DFT (r2SCAN) gives Zr2GeTe (P63/mmc) an imaginary part of the interband dielectric function averaged over 800–2500 nm of 31.9, a volume-normalized absorption cross-section of a small spherical particle in water, averaged over λ = 700–1350 nm of 8.2 μm² per μm³ and a volume-normalized absorption cross-section of a small spherical particle in water, averaged over λ = 400–700 nm of 14.0 μm² per μm³.

DFT (r2SCAN) gives YGe2 (#65) an imaginary part of the interband dielectric function averaged over 800–2500 nm of 45.4, a volume-normalized absorption cross-section of a small spherical particle in water, averaged over λ = 700–1350 nm of 4.3 μm² per μm³ and a volume-normalized absorption cross-section of a small spherical particle in water, averaged over λ = 400–700 nm of 15.2 μm² per μm³.

DFT (r2SCAN) gives CaMg2Cu9 (P63/mmc) an imaginary part of the interband dielectric function averaged over 800–2500 nm of 49.2, a volume-normalized absorption cross-section of a small spherical particle in water, averaged over λ = 700–1350 nm of 1.9 μm² per μm³ and a volume-normalized absorption cross-section of a small spherical particle in water, averaged over λ = 400–700 nm of 23.0 μm² per μm³.

DFT (r2SCAN) gives Hf8C4N3 (#12) an imaginary part of the interband dielectric function averaged over 800–2500 nm of 27.5, a volume-normalized absorption cross-section of a small spherical particle in water, averaged over λ = 700–1350 nm of 7.5 μm² per μm³ and a volume-normalized absorption cross-section of a small spherical particle in water, averaged over λ = 400–700 nm of 21.4 μm² per μm³.